With HSE06, we obtain for a substitutional tin impurity at the hafnium site adjacent to a substitutional tantalum impurity at the hafnium site in monoclinic HfO2 (space group P2_1/c, #14) (net spin 1 μB at charge -2 and 2 μB at charge -3) (remark: the pair isn't bound at some charges; such barriers missed their lab check, and real ones can be far lower) a classical barrier to electron trapping by the defect in charge state -2, from configuration-coordinate curves of 0.13 eV and a Marcus barrier for conduction-band electron capture by the -2 charge state of 0.13 eV.
Calculations on a substitutional copper impurity at the titanium site in rutile (TiO2) (net spin 1 μB at charge -2 and 0 μB at charge -3) with HISS (remark: the carrier changes its orbital on the way; depends on the cell's size; such barriers missed their lab check, and real ones can be far lower) yield a classical barrier to electron trapping by the defect in charge state -2, from configuration-coordinate curves of 0.03 eV and a Marcus barrier for conduction-band electron capture by the -2 charge state of 0.02 eV.
Calculations on a substitutional silver impurity at the hafnium site in ordered Hf0.5Zr0.5O2 (space group Pc, #7) (net spin 2 μB at charge +1 and 1 μB at charge 0, in a metastable form at charge 0) with HSE06 (remark: the same atoms are lower as another defect; the host also self-traps holes; from an extrapolated curve; such barriers missed their lab check, and real ones can be far lower) yield a classical h⁺ capture barrier (CCD curve crossing, q_initial = 0) of 0.05 eV and a Marcus barrier for valence-band hole capture by the 0 charge state of 0.06 eV.
With HISS, we obtain for a substitutional magnesium impurity at the aluminum site adjacent to an interstitial hydrogen atom in corundum (Al2O3) (net spin 1 μB at charge +1 and 0 μB at charge 0, in a metastable form at charge +1) (remark: one charge is never the lowest (negative U); such barriers missed their lab check, and real ones can be far lower) a classical h⁺ capture barrier (CCD curve crossing, q_initial = 0) of 0.13 eV.
Calculations on a substitutional gold impurity at the zirconium site in monoclinic ZrO2 (space group P2_1/c, #14) (net spin 1 μB at charge -2 and 0 μB at charge -3, in a metastable form at charge -2) with DD-r2SCAN (remark: it has rearranged away from the named sites; one vibration describes it poorly; the host also self-traps holes; such barriers missed their lab check, and real ones can be far lower) yield a classical h⁺ capture barrier (CCD curve crossing, q_initial = -3) of 1.73 eV and a Marcus barrier for valence-band hole capture by the -3 charge state of 0.39 eV.
With HSE06, we obtain for a substitutional aluminum dopant adjacent to an interstitial carbon atom in diamond cubic Si (space group Fd-3m, #227) (net spin 1 μB at charge 0 and 0 μB at charge -1, in a metastable form at charge -1) (remark: such barriers missed their lab check, and real ones can be far lower) a classical barrier to electron trapping by the defect in charge state 0, from configuration-coordinate curves of 0.05 eV, a Marcus barrier for conduction-band electron capture by the 0 charge state of 0.04 eV and a Marcus barrier for valence-band hole capture by the -1 charge state of 1.76 eV.